According to PBEsol, Sc incorporated on the Np sublattice in a sheet of NpSeO5 (1 in every 4 substituted) has a calculated maximum bandgap in the neighbourhood of the Fermi energy of 0.959 eV and a calculated highest occupied to lowest unoccupied eigenvalue gap of 0.959 eV.
According to r2SCAN+rVV10, I incorporated on the Se sublattice (next to 3 Hf) in ZrHf2S4Se2 (P3m1, #156) (1 in every 8 substituted) has a calculated maximum bandgap in the neighbourhood of the Fermi energy of 0.610 eV and a calculated highest occupied to lowest unoccupied eigenvalue gap of 0.000 eV.
At the vdW-DF2 level, neutral antisite Te on the Se sublattice in MnCd4Se4Te (I-4, #82) (supercell size: 30 atoms) shows a calculated maximum bandgap in the neighbourhood of the Fermi energy of 0.207 eV and a calculated highest occupied to lowest unoccupied eigenvalue gap of 0.207 eV.
According to M06-SX, N substituting for S (site 1 of 3) in Pb5SnS3Se3 (P3m1) (1 in 9) has a calculated maximum bandgap in the neighbourhood of the Fermi energy of 0.582 eV and a calculated highest occupied to lowest unoccupied eigenvalue gap of 0.000 eV.